DFT results

At the rev-vdW-DF2 level, EtCp(ads) + O(ads) → cyclo[C(CHCH₃)CHCHCHCH](ads) + OH(ads) on Rh(211) shows a C-H bond length in the transition state (breaking bond) of 1.38 Å, a r(H···O) of the newly forming bond in the transition structure of 1.36 Å, an absolute value of the transition-state imaginary frequency, frozen slab of 1617 cm-1, a net Bader charge of the adsorbate at the transition state of -0.72 e and an E_ZPE(TS) − E_ZPE(IS) of -0.13 eV. According to ωB97M-V//ωB97X-D3(BJ), the BiH + H⁺ dissociation channel of isolated BiH₂⁺ (remark: not checked against measurements) has a ΔE_diss(0 K) of 7.45 eV. According to TASK on r2SCAN+rVV10 geometries, 2H-WS2 (P63/mmc) with Ta on 4.17% of the W sites (7.7×10²⁰ cm⁻³) (bulk layered crystal, periodic array of neutral dopants, at the undoped r2SCAN+rVV10 lattice, no spin-orbit coupling) (remark: the same calculation in HSE06 missed its lab check) has a m*_opt along c (rigid-band model of the undoped host at the same hole density) of 0.923 m₀ and a rigid-band basal-plane (⊥ c) hole optical mass of the dopant-free host at the same carrier concentration of 0.698 m₀. At the r2SCAN+rVV10 level, the band of the torsion of OH bonded to Hf (one mode per cell) at the reacting site before the step O-H* + ZnEt2 → O-ZnEt* + C2H6 on hydroxylated m-HfO₂(1̄11) (2.3 terminal OH and 2.3 μ-OH per nm²) (1.3 nm² surface cell) (remark: such values missed their lab check in r2SCAN+rVV10) shows a harmonic wavenumber of 534 cm-1 and a harmonic freq. (deuterated, H → D) of 403 cm-1. At the r2SCAN+rVV10 level, the removal of one surface atom as SiI2(g) on H-terminated Si(100)-(2×1), one H per dimer atom, after substituting I for 6.8 H per nm² (1.18 nm² supercell) (remark: not checked against measurements; an upper bound) shows an E_removal (easiest site found, any ligands from the surface) of 5.27 eV. At the PBE0-D3(BJ) level, gaseous [CdI2]2 shows a shortest Cd-I distance, centre to ligand of 2.608 Å, a longest center-to-ligand Cd-I distance of 2.799 Å, a central Cd atomic charge from intrinsic atomic orbitals of 1.20 e, an atoms-in-molecules (AIM) charge of the central Cd atom of 0.81 e and a through-space distance between the two central atoms of 3.717 Å. According to r2SCAN+rVV10, the reaction Si-CH3 + H2O → Si-OH + CH4 of one molecule with one Si-CH3 bond in organosilicate glass (SiCOH) with two methyl groups to three Si (modelled as Si27C18O45H54) (at one 1.83 Å bond picked for a low transition state, with the attacked Si bonded to 3 O and 1 C, and the leaving C to 3 H and 1 Si at angles of 111°, 111° and 111° to the bond, in the product) (remark: the glass is a bond-switching model) has an internuclear distance r between the attacked silicon and the oxygen of the attacking molecule of 1.61 Å. According to DD-RSH-CAM, a Co-for-Mg substitution (CoMg) in magnesium aluminate spinel (remark: less sure for a partly filled d or f shell; the host's gap may be too wide; this method missed its lab check) has a (0/+) donor level above the valence band of 3.13 eV and a (0/+) donor level below the conduction band of 6.10 eV. At the r2SCAN+rVV10 level, bare NiAl(110) following hydrogen adsorption, 8.7 × 10¹⁴ cm⁻² H added (0.92 nm² supercell) (remark: from a provisional projection) shows an avg. ICOHP (Ni–Al back bonds, intact), before modification, surface Ni binding 2 added H of -1.56 eV and a mean ICOHP of the intact Ni–Al back bonds after modification, for surface Ni bonded to 2 added H of -1.30 eV. At the B3LYP-D4/C-PCM with no outer waters level, aqueous [Sb(OH)2(H2O)2]⁺ (seesaw, singlet) shows an antimony–hydroxide bond length of 1.998 Å, a shortest Sb–O(aqua) bond length of 2.350 Å and a maximum Sb–O(water) bond length of 2.394 Å. According to r2SCAN+rVV10, a single Ni atom on unsupported graphene with a 5-7-7-5 Stone-Wales defect (at the relaxed adatom position) (remark: this method missed its lab check) has a vertical distance from the sheet midplane of 1.73 Å. At the r2SCAN level, an O atom (bonded to 2 In, 1 Ga and 1 Zn; 3.12 Å from the defect) at an O vacancy (charge 0; the missing O was bonded to 2 In and 2 Zn; nearest metals Zn at 1.7 Å, Zn at 1.8 Å, In at 2.4 Å, In at 2.7 Å and Zn at 2.7 Å) in non-crystalline In–Ga–Zn oxide with [In]:[Ga]:[Zn] = 5:1:3 (remark: not checked against measurements; a learned potential made the glass; with the core hole its sign may differ) shows an initial-state O 1s core-level shift (CLS) from the mean O binding energy in the defect-free film of 0.08 eV and an initial-state oxygen 1s core-electron binding energy minus that of the same atom without the defect of 0.06 eV. According to harmonic transition-state theory on rev-vdW-DF2, the reaction cyclo[CH(SiCl2)CHCHCHCH]* → (Cp)* + SiCl2* on Si-terminated tetragonal MoSi2(112) (remark: this method missed its lab check on barriers; the surface itself rearranges) has a log10(k_f/s⁻¹) at 200 °C of 1.0, a log10(k_f/s⁻¹) at 300 °C of 3.2, a log10(k_f/s⁻¹) at 400 °C of 4.9 and a 300 °C reverse rate constant per site at unit coverages, log10(k/s⁻¹) of 7.6. According to r2SCAN on HSE06 geometries, a missing Ti atom (VTi) in tetragonal strontium titanate (q = -3, S = 1/2, approximately C1 symmetry) (remark: this charge is never the stable one; some of the distortion may be the host's own) has a sum of O atomic spin populations of 1.05 electrons, a sum of Sr atomic spin populations of -0.01 electrons and a sum of Ti atomic spin populations of -0.04 electrons. At the ωB97M-V//ωB97X-D3(BJ) level, the gas-phase dissociation HfCl3(acac)⁻ → HfCl2(acac) + Cl⁻ (acac: acetylacetonato) (remark: not checked against measurements) shows a ΔE_diss(0 K) of 2.49 eV. According to HSE06, a H interstitial defect (Hᵢ) in h-boron nitride (at the measured lattice, charge 0, spin 1/2, about C3v symmetry, nucleus: N with 3 B at 1.45 Å, 3.26 Å from the atom with the most spin, mean of 3 alike) (remark: this charge is never the stable one) has a principal component of A(¹⁴N) with the smallest absolute value of -0.05 MHz, an intermediate-magnitude principal value of the ¹⁴N hyperfine tensor of -0.32 MHz, a ¹⁴N hyperfine A-tensor eigenvalue with the largest absolute value of 1.74 MHz and a core contribution to A_iso(¹⁴N) of -0.69 MHz. According to r2SCAN+rVV10, the etch step *AlF2 + *F → AlF3(g) (the Al is an adatom, and takes F from the terrace) on RuAl(110) with 4.0 F per nm² on its terrace (1.00 nm² cell) (remark: not checked against measurements; its electronic state is in doubt; r2SCAN+rVV10's magnetism here may be an artefact) has an energy change to the adsorbed product in its lowest-energy binding mode found of -0.17 eV and a desorption energy of the gaseous product from its lowest adsorbed form found of 1.87 eV. At the transition-state theory on optB88-vdW//r2SCAN+rVV10 level, bis(ethylbenzene)molybdenum adsorbed on a full inhibitor layer of (dimethylamino)trimethylsilane (bound by SiMe3(NMe2) → SiC5H14N* + ½ H2; 2.0 per nm²) on clean molybdenum (110) surface (surface cell area 1.54 nm²) (remark: not checked against measurements; a structure isn't fully relaxed; with estimated vibrations) shows an Arrhenius activation energy for molecular desorption (250 °C) of 0.83 eV, a log10[k_des,mol (s⁻¹)] at 150 °C of 8.5, a log10[k_des,mol (s⁻¹)] at 250 °C of 10.5 and a log10[k_des,mol (s⁻¹)] at 350 °C of 11.7. According to rev-vdW-DF2//r2SCAN+rVV10, the reaction MoO2Cl2 → MoO2Cl* + Cl* at a full inhibitor layer of acetic acid (bound by AcOH → C2H3O2* + ½ H2; 6.8 per nm²) on clean cobalt (0001) surface (surface cell area 1.47 nm²) (remark: not checked against measurements; the top may be a constrained point on the way into the layer) has a transition-state energy relative to the separated reactants of 0.55 eV. According to HISS + transition-state theory with r2SCAN prefactors, an O vacancy in amorphous In-Zn oxide (In:Zn = 1:3) (153-atom sample no. 1) (remark: a learned potential made the glass; not checked against measurements) has a log10 of the defect diffusion coefficient in cm²/s for charge state +2 at 100 °C of -14.9, a log10 of the defect diffusion coefficient in cm²/s for charge state +2 at 200 °C of -11.9, a log10 of the defect diffusion coefficient in cm²/s for charge state +2 at 300 °C of -10.0 and a log10 of the defect diffusion coefficient in cm²/s for charge state +2 at 400 °C of -8.7. At the LDA on r2SCAN+rVV10 geometries level, (0001)-oriented wurtzite Al₀.₆₇Sc₀.₃₃N between short-circuited silicon-terminated NiSi₂(111) electrodes (8 cation planes thick, ordered alloy with zigzag chains of the rarer cation, fluorite-type NiSi2 strained to fit the film, abrupt single-domain model, polarized from bottom to top, with one N moved from the film's outermost layer into the electrode at the top interface, one per 83 Å², neutral cell) (remark: not checked against measurements; includes the electrode's rearranging) shows an energy to remove that N from the film and insert it into the electrode of 4.13 eV. At the r2SCAN-D4//ωB97X-D3(BJ) level, dissociative electron capture by gaseous V(OH)₄ to form the V(OH)₃⁻ anion and neutral OH (remark: not checked against measurements) shows a thermochemical reaction threshold ΔE(0 K) of 3.43 eV. According to a collision-limit estimate on PBE0-D3(BJ), the gas-phase reaction FeCp(SiH3)(CO)2 → FeCp(CO)2 + SiH3 (remark: not checked against measurements) has a log10 of the upper limit to the high-pressure-limit rate constant (s⁻¹) at 200 °C of -6.7, a log10 of the upper limit to the high-pressure-limit rate constant (s⁻¹) at 300 °C of -2.2 and a log10 of the upper limit to the high-pressure-limit rate constant (s⁻¹) at 400 °C of 1.0. According to ωB97M-V//PBE0-D3(BJ), gaseous Co(acac)2 (acac: acetylacetonate) has a 2S+1 of the ground state of 4.